First-principles data

crystal  symmetry  system  method  remark  result
OH-terminated α-cristobalite SiO₂(101) with 4.9 single Si-OH groups per nm²  -  band of the O-H stretch of hydrogen-bonded OH bonded to Si (one mode per cell) at the reacting site after the step O-HfCl(OH)2* + H2O → O-Hf(OH)3* + HCl (earlier: HfCl4 binds at O-H and loses Cl as HCl, then H2O replaces the grafted group's Cl with OH, releasing HCl (twice)), 1.6 nm² cell  DFT-PBEsol  the product may have lower forms  bond length averaged over the stretching bonds 1.007 angstrom
In-Ga-Zn oxide (amorphous, 5:1:6 metal atomic ratio)  -  O atom (bonded to 2 In and 1 Ga; 3.74 Å from the defect) at an O vacancy holding one H (charge -1; as H on metal; the missing O was bonded to 4 In; nearest metals In at 1.5 Å, In at 2.1 Å, In at 2.2 Å, In at 2.5 Å and Zn at 3.7 Å)  DFT (r2SCAN)  such values missed their lab check; a learned potential made the glass; it may ionize in a larger cell; metals trap two of the electrons, and in HSE06 such forms are almost never as stable as charge +1  ¹⁷O quadrupole coupling C_Q (eQV_zz/h) 4.12 MHz; electric-field-gradient (EFG) asymmetry η 0.29
V_O near the HfSiO₄/Si(001) interface  -  2.7 Å into the amorphous HfSiO4 from interface 1, the upper (001) face of Si against HfSiO4, at a site bonded to 2 Hf + 1 Si  hybrid DFT (HSE06)  one site in one model; a metastable level; includes a wider rearrangement of the stack; this method missed its lab check  defect level (+1/0) above E_V of silicon 0.41 eV; CTL (+1/0) depth below the Si CBM 0.72 eV; (+1/0) charge transition level above the VBM of amorphous HfSiO₄ 3.24 eV; separation between the amorphous HfSiO₄ conduction-band edge and the +1/0 trap level, E_C − E_t 2.66 eV
hydroxylated MgO(111) with 13.1 of its 13.1 bridging OH groups per nm² replaced by F  -  removal of one surface atom as MgF2(g), 0.92 nm² cell  rev-vdW-DF2//r2SCAN+rVV10  not checked against measurements; an upper bound  removal energy at the easiest site found, with any ligands taken from the surface 6.26 eV
Ge(001)-(2×1):H surface, apart from the reacting sites  -  reaction CH3* + H* → CH4(g) (recombinative desorption) at the two atoms of one dimer (Ge-CH3 and Sn-H), 2.56 nm² cell  r2SCAN+rVV10  this method missed its lab check on barriers; the surface rearranged as it relaxed  ΔE‡ 2.05 eV; barrier for the back reaction of the adsorbed products 1.56 eV
slab model of the tetragonal Hf₀.₅Zr₀.₅O₂ (101) surface (P42/nmc, free-standing, 6 cation layers)  -  indexed on a 3.6 × 3.6 × 5.2 Å cell, Hf and Zr in alternate planes, with 2 H2O taken up on each face, doped with 1 La for Hf and 1 interstitial H per 45 Å² cell, dopants in the middle layers  r2SCAN on r2SCAN+rVV10 geometries  not checked against measurements; sensitive to the arrangement of H; its sign can depend on which middle layer the dopants took  change with doping in E_vac(high) − E_vac(low), with high and low denoting the faces as ranked before doping 0.71 eV
ZrSiO4  I41/amd  N on O's site next to N on O's site, charge -1, spin 1/2, about C1 symmetry, nucleus: Zr with 7 O at 2.12 to 2.35 Å and 1 N at 2.19 Å, 4.77 Å from the atom with the most spin  r2SCAN on HSE06 geometries  this charge is never the stable one; the isotropic part is numerically unsure by about 3 MHz; the isotropic part lacks core polarization; in a test radical the isotropic part was over 25% off the all-electron value  isotropic component of the ⁹¹Zr hyperfine tensor -11.7 MHz
hydroxylated m-ZrO₂(001) slab with 7.5 bridge-bonded OH per nm² of surface  -  reacted Hf(NMe2)4 (turned into C8H26HfN4 (with H2 from the slab, on O)), coverage 0.93 per nm²  r2SCAN on r2SCAN+rVV10 geometries  other products may be lower  adsorption-induced vacuum level shift ΔE_vac (relative to the surface without adsorbate) -0.95 eV
MgZnO₂ (Pmc2₁) with Ce replacing 3.12% of the Zn atoms, a dopant density of 6.6×10²⁰ cm⁻³  -  ordered alloy, periodic array of neutral dopants, at the undoped r2SCAN lattice, no spin-orbit coupling  TASK on r2SCAN geometries  not checked against measurements  doping-induced energy shift of the lowest VBM sublevel, majority spin -0.075 eV; spectral weight of the lowest level of the split valence band edge (majority spin) 36 %; majority-spin VB edge shift (doped − undoped), second-lowest split level 0.026 eV; spectral weight of the second-lowest-energy component of the split valence band maximum in the majority-spin channel 56 %
gas-phase oxidative addition of H₂S to Rh(CH₂CHCH₂)(CO)₂ to form RhH(CH₂CHCH₂)(SH)(CO)₂  -  -  ωB97X-D3(BJ)  a species has a lower, rearranged form; the path may end in a higher isomer of the product  S–H distance in the product (broken bond) 4.02 angstrom; MBO(S···H) for the cleaved bond in the product 0.07; length of the newly formed Rh–S bond in the product 2.45 angstrom; MBO(Rh–S) for the new bond in the product 0.87; length of the newly formed Rh–H bond in the product 1.57 angstrom; MBO(Rh–H) for the new bond in the product 0.80
adsorbate-free amorphous Al₂O₃  -  one impact of a neutral 35 eV Ar atom, incident along the normal, aimed at a point 0.1 Å from the highest atom, which is O, on a line that passes 0.10 Å from O at the top and 1.49 Å from Al 0.5 Å below the top, slab at 0 K, depths below the host's highest atom, negative above it  r2SCAN molecular dynamics  one trajectory, not a mean; a learned potential made the glass  shortest projectile–atom distance in the 1 fs snapshot 3.32 angstrom; shortest projectile–atom distance in the 6 fs snapshot 2.67 angstrom; shortest projectile–atom distance in the 11 fs snapshot 2.05 angstrom; shortest projectile–atom distance in the 17.2 fs snapshot 1.52 angstrom; shortest projectile–atom distance in the 19.5 fs snapshot 1.49 angstrom; shortest projectile–atom distance in the 25.8 fs snapshot 1.87 angstrom
otherwise clean GaP(110)  -  reaction AsH2* → AsH* + H* (decomposition of an adsorbed fragment; the group's H moves to a surface P atom that is three or more bonds from its site, and its As atom bonds to a surface P atom that is three or more bonds from its site) at two bonded surface atoms (Ga-AsH2 and P-H), 1.25 nm² cell  transition-state theory on HSE06-D3(BJ)//r2SCAN+rVV10  r2SCAN+rVV10 missed its lab check on barriers; its electronic state is in doubt; the saddle may be that of another motion  common logarithm of the barrier-crossing rate coefficient in s⁻¹ at 400 °C 1.5; common logarithm of the barrier-crossing rate coefficient in s⁻¹ at 550 °C 3.6; common logarithm of the barrier-crossing rate coefficient in s⁻¹ at 700 °C 5.0
amorphous InGaZnO4 with 6.9 OH per nm²  -  band of the O-H stretch of hydrogen-bonded OH bonded to In and Zr (one mode per cell) at the reacting site after the step O-ZrCl3* + H2O → O-ZrCl2(OH)* + HCl (earlier: ZrCl4 binds at O-H and loses Cl as HCl), 1.2 nm² cell  r2SCAN+rVV10  such values missed their lab check in r2SCAN+rVV10; one small patch, and a learned potential made the glass; other bonds also changed, which the equation doesn't show; the product may have lower forms  ω_harm 3041 1/cm; harmonic freq. (deuterated, H → D) 2217 1/cm
N-on-O substitutional defect near the amorphous Al₂O₃/amorphous InGaZnO₄ heterointerface  -  5.2 Å into the amorphous Al2O3 from interface 2, at a site bonded to 3 Al  DFT (r2SCAN)  one site in one model; the glass itself may hold the carrier; a nearby site is lower; a lower state of another sort isn't counted; includes a wider rearrangement of the stack; not converged with the cell's size; an unsure charge correction; the same calculation in HSE06 missed its lab check  (+5/+4) charge transition level above the VBM of amorphous InGaZnO₄ 0.49 eV; (+4/0) charge transition level above the VBM of amorphous InGaZnO₄ 1.35 eV
2-atom Cu cluster on the bare GaAs(110) surface  -  lowest form found, unreacted with the surface  r2SCAN+rVV10  this method missed its lab check; the intact adatom is only metastable  energy per atom to break the cluster up completely into isolated adatoms on the surface 0.56 eV; detachment energy of one atom to an isolated adatom 1.13 eV
clean Ni(111)  -  ordered monolayer of the carboxylic acid C13H10O2 (R-COOH → RCOO* + ½ H2, R = biphenyl-4-yl), 4.81 molecules per nm², 2 per cell  r2SCAN+rVV10 on rev-vdW-DF2 geometries  this kind of calculation missed its lab check; such changes were mostly too negative  coating-induced work function change -1.69 eV
scission of surface-bound CH₃NC(CH₃)NCH into surface-bound CH₃CNCH and CH₃N on the Co/Si termination of CoSi₂(110)  -  -  rev-vdW-DF2  this method missed its lab check  activation energy from the adsorbed reactant 0.86 eV
the reaction CH3CH2OH* → CH3CHOH* + H* on Ir(111) precovered with 1.9 (Cp) per nm²  -  1.61 nm² cell  harmonic transition-state theory on r2SCAN+rVV10//rev-vdW-DF2  the same calculation in rev-vdW-DF2 missed its lab check on clean surfaces' barriers; the layer has a lower arrangement that the search missed; any barrier to entering the layer is left out  log10 γ (reaction probability per gas-phase collision with the surface, no blocking by the layer, 300 °C) -1.6
clean Ag(100)  -  recoil ejection of Ag from the surface, kick along the outward normal to the Ag atom, which has 8 Ag-Ag bonds to the surface and is outermost, 1.33 nm² cell at 0 K, one trajectory after a recoil of 3.781 eV  r2SCAN molecular dynamics  -  ΔPE at 204.38 fs 3.28 eV; ΔPE at 264.38 fs 3.45 eV
tungsten disilicide  I4/mmm, tetragonal  freestanding 2.95-nm-thick (110)-oriented thin film, 13 atomic layers  DFT (r2SCAN)  -  relaxed interlayer distance between layers 1 and 2 from the top 2.248 angstrom; relaxed interlayer distance between layers 2 and 3 from the top 2.277 angstrom; relaxed interlayer distance between layers 3 and 4 from the top 2.271 angstrom
In-Ga-Zn oxide (amorphous, 1:2:1 metal atomic ratio)  -  O atom (neighbours Ga at 1.84 Å (which has 4 O), Ga at 1.88 Å (5 O), In at 2.18 Å (5 O)), defect-free, quenched sample 5  LAK ΔSCF on r2SCAN geometries  not checked against measurements; a learned potential made the glass  O 1s core-level shift (CLS) from the mean O binding energy in the pristine film 0.09 eV
In-Ga-Zn oxide (amorphous, 2:1:3 metal atomic ratio)  -  O atom (bonded to 1 In, 1 Ga and 2 Zn; 3.16 Å from the defect) at an O vacancy holding one H (charge +1; as H on metal; the missing O was bonded to 2 In and 1 Ga; nearest metals In at 2.1 Å, In at 2.3 Å, Ga at 2.7 Å, Zn at 3.0 Å and Ga at 3.2 Å)  DFT (r2SCAN)  not checked against measurements; a learned potential made the glass; includes a lasting rearrangement of the glass; without the cell's charged background, about 0.2 eV higher per unit of positive charge; with the core hole its sign may differ  initial-state oxygen 1s core-electron binding energy minus its mean value in the film without defects 0.66 eV; O 1s binding energy shift in the initial-state approximation, relative to the same atom without the defect 0.12 eV
amorphous sp²-BN  -  reaction B-N + HBr → B-Br + H-N of one molecule with one B-N bond, at one 1.45 Å bond picked for a low transition state, with the attacked B bonded to 3 N, and the leaving N to 3 B at angles of 112° and 115° to the bond  r2SCAN+rVV10  the glass is a bond-switching model; the molecule splits at another bond first; the attacked bond doesn't fully break  calculated product-state energy gap of the cell at the Gamma point 2.38 eV
gaseous Si(OMe)2(OEt)  -  name: ethoxodimethoxosilicon  CCSD(T)//ωB97X-D3(BJ)  not checked against measurements  vertical IE 7.54 eV; adiabatic IP 5.94 eV; EA (vertical) 0.55 eV; adiabatic electron affinity E_ea 1.46 eV; VDE (anion) 2.35 eV
aqueous conversion of [Mn(C2H4NO2)2(H2O)2] (distorted octahedral, sextet, ligand bound by 2 amine N and 2 carboxyl O) to [Mn(C2H4NO2)2(H2O)] (trigonal bipyramidal, sextet, ligand bound by 2 amine N and 2 carboxyl O)  -  balanced by liquid water; ligand, in any protonation state: glycinate  PBE0-D3(BJ)/SMD//B3LYP-D4 with no outer waters  not checked against measurements  ΔG° at 25 °C 1.3 kJ/mol
individual Bi atom on the (211) surface of Mo  -  -  transition-state theory on r2SCAN+rVV10  this method missed its lab check on barriers; the slab's magnetism may be an artefact  rate constant k_hop(25 °C) per path, second easiest direction 3.7e-13 s⁻¹; rate constant k_hop(100 °C) per path, second easiest direction 3.2e-08 s⁻¹; rate constant k_hop(250 °C) per path, second easiest direction 0.013 s⁻¹; rate constant k_hop(400 °C) per path, second easiest direction 18 s⁻¹
YSi  Cmcm  interstitial N next to a vacancy of Y, in a hole beside the vacant site  RPBE + defect scattering theory  not checked against measurements; probably only metastable against splitting into two defects  isotropic average of the dilute-limit defect resistivity per at.% 79.4 μΩ cm per at.%
Zn-Hf co-doped h-BN-like GaN (8.33% Zn, 8.33% Hf of cation sites), constrained to be planar  -  clamped to the wurtzite phase's (0001) plane at +2% biaxial strain, one quasi-random Ga40Zn4Hf4N48 cell  r2SCAN+rVV10  the same calculation in HSE06 missed its lab check  calculated band gap (counting any defect levels) 1.79 eV
MgZn₇Se₈  F4̄3m, cubic  Bi_Mg, an ordered alloy  r2SCAN with HSE06 band edges + a polaron self-interaction correction  spin-orbit coupling matters here, and is left out; the host's gap may be too narrow  ε(0/1+) − E_v 2.07 eV; E_c − ε(0/1+) 0.43 eV
bare Al(111)  -  C atom (bonded to 2 C and O, and to Al of the surface) of intact adsorbed hexafluoroacetylacetone (enol), coverage 0.91 per nm²  RPBE ΔSCF on r2SCAN+rVV10 geometries  its lab check passed, but had no case like this  E_B(C 1s) (E_F = 0, calibrated to one experimental line) 286.07 eV
a bilayer of GaSe-type Ga2SSe (S-Ga-Ga-Se from the bottom) on GaSe sliding from AbbA BaaB to AbbA CbbC stacking  -  sites lettered from the bottom, anions in capitals, strained to a common lattice  r2SCAN+rVV10  not checked against measurements; the shear stress is rough  peak interlayer shear stress (out of AbbA BaaB stacking) 278 MPa
Mo3Al  Pm-3n  Zn on Mo's site, rich limits set by the pure elements or spontaneous vacancies, ignoring other compounds  RPBE on r2SCAN geometries  not checked against measurements  dissolution energy of Zn from bulk Zn (Mo-rich) 1.58 eV; dissolution energy of Zn from bulk Zn (Al-rich) 1.27 eV